With PBEsol, we obtain for orthorhombic Ti$_4$GeN$_2$ (space group Cmcm, no. 63) a logarithmically averaged phonon energy ħω_log of 31.2 meV and a product λ⟨ω²⟩ of EPC constant and mean square phonon frequency of 471 meV².
With PBEsol, we obtain for orthorhombic Th$_3$C$_2$O (space group Immm, no. 71) a logarithmically averaged phonon energy ħω_log of 26.0 meV, a defect-free London length λ$_L$ of 47 nm, a coherence length ξ of the defect-free superconductor of 289 nm, a superconducting gap anisotropy on the Fermi surface of 62 % and a product λ⟨ω²⟩ of EPC constant and mean square phonon frequency of 555 meV².
With PBEsol, we obtain for Sc2TiN3 (space group I4/mmm) a logarithmically averaged phonon energy ħω_log of 37.9 meV, a defect-free London length λ$_L$ of 45 nm, a coherence length ξ of the defect-free superconductor of 1118 nm, a superconducting gap anisotropy on the Fermi surface of 315 % and a product λ⟨ω²⟩ of EPC constant and mean square phonon frequency of 833 meV².
Calculations on orthorhombic Nb$_4$InC$_2$ (space group Cmcm, no. 63) with PBEsol yield a logarithmically averaged phonon energy ħω_log of 21.0 meV, a defect-free London length λ$_L$ of 72 nm, a coherence length ξ of the defect-free superconductor of 178 nm, a superconducting gap anisotropy on the Fermi surface of 56 % and a product λ⟨ω²⟩ of EPC constant and mean square phonon frequency of 511 meV².
Calculations on Pr4GaSe3 (space group R-3m) (spin-orbit: if heavy) with r²SCAN yield a logarithmically averaged phonon energy ħω_log of 10.5 meV, a London magnetic penetration depth of the defect-free crystal (r2SCAN plus any SOC correction) of 73 nm, a ξ$_0$ (clean limit, r2SCAN + any SOC correction) of 457 nm, a r2SCAN pairing gap variation over the Fermi surface, with spin-orbit correction if any of 74 % and a product λ⟨ω²⟩ of EPC constant and mean square phonon frequency in r2SCAN, with any SOC correction of 83 meV².
With PBEsol, we obtain for tetragonal Pd$_7$AuAs$_2$ (space group I4/mmm, no. 139) a logarithmically averaged phonon energy ħω_log of 11.5 meV and a product λ⟨ω²⟩ of EPC constant and mean square phonon frequency of 62 meV².
Calculations on tetragonal Sc$_4$Mg$_3$Cu (space group P4/mmm, no. 123) with PBEsol yield a logarithmically averaged phonon energy ħω_log of 10.0 meV, a defect-free London length λ$_L$ of 67 nm, a coherence length ξ of the defect-free superconductor of 1706 nm and a product λ⟨ω²⟩ of EPC constant and mean square phonon frequency of 108 meV².
Calculations on tetragonal LiSn$_3$Se$_4$ (space group I4/mmm, no. 139) with PBEsol yield a logarithmically averaged phonon energy ħω_log of 10.4 meV, a defect-free London length λ$_L$ of 78 nm, a coherence length ξ of the defect-free superconductor of 66 nm, a superconducting gap anisotropy on the Fermi surface of 24 % and a product λ⟨ω²⟩ of EPC constant and mean square phonon frequency of 124 meV².